* NdSBr (P21/c), (010) surface, 7.0 Å film: PBEsol electron affinity 3.4 eV
* Ba3Y2O6 (I4/mmm), (101) surface, 12.8 Å film: r2SCAN electron affinity 1.0 eV
* (11-20)-oriented wurtzite magnesium sulfide surface, slab thickness = 10.1 Å: LDA electron affinity 3.5 eV
* (100)-oriented MgAc2O4 surface (I4/mmm, No. 139), slab thickness = 7.9 Å: r2SCAN electron affinity 1.2 eV
* (100)-oriented SnPtO4 surface (Cmmm, No. 65), slab thickness = 13.1 Å: HSEsol electron affinity 6.8 eV
* NaSnF2Cl (P21/m), (010) surface, 9.9 Å film: vdW-DF3-opt2 electron affinity 2.2 eV
* (110)-oriented AcBr2I surface (Cmcm, No. 63), slab thickness = 8.9 Å: TASK electron affinity 1.6 eV
* (010)-oriented PbSnSTe surface (P2_1/m, No. 11), slab thickness = 4.3 Å: r2SCAN electron affinity 3.4 eV
* (110)-oriented Rb3RhH6 surface (Fm-3m, No. 225), slab thickness = 12.2 Å: MS0 electron affinity 1.2 eV
* (100)-oriented AgIBr2 surface (C2/m, No. 12), slab thickness = 11.0 Å: PBEsol electron affinity 5.1 eV
* (100)-oriented Sc5Ga2N7 surface (C2/m, No. 12), slab thickness = 9.8 Å: PBEsol (remark: doubtful: this method may have relaxed the cell to another structure than the given one) electron affinity 3.8 eV
* TlZnCl3 (C2/m), (001) surface, 4.9 Å film: HSE06 electron affinity 2.4 eV